Calculated properties

Q: What does r2SCAN+rVV10 give for initially bare Cu(110), after adsorbing 11.2 Cl per nm² (0.72 nm² cell) (remark: a rebuilt layer, which a real surface needn't reach; from a provisional projection)?
A: The ⟨ICOHP⟩ of Cl–Cu bonds, added Cl bound to 3 Cu is -1.40 eV and the mean Cl-Cu bond order (ICOBI) for added Cl bonded to 3 Cu is 0.19.